1. bilayer of H-WSeTe (Se-W-Te from the bottom) midway between AbA BaB and AbA CbC stacking, sites lettered from the bottom, anions in capitals: HSE06-D3(BJ) on r²SCAN+rVV10 geometries (remark: not checked against measurements; sensitive to the layer spacing, which this method didn't relax) relative energy with respect to AbA BaB stacking 54.93 meV per unit cell
2. bilayer of H-MoSTe (S-Mo-Te from the bottom) with its upper layer shifted 1/6 of the cell's long diagonal from AbA AcA stacking, sites lettered from the bottom, anions in capitals, AbA BaB is at 1/3: r²SCAN+rVV10 (remark: not checked against measurements; rough, as the gap is nearly or fully closed) relative energy with respect to AbA BaB stacking 49.84 meV per unit cell, d_int (distance between the layers' facing atomic planes) 3.646 angstrom, electrostatic potential step Δφ across the slab (vacuum above minus below) 2608.3 mV